[r2SCAN+rVV10] Mg(SH)I in P6_3mc: ΔE_f = -0.94 eV atom⁻¹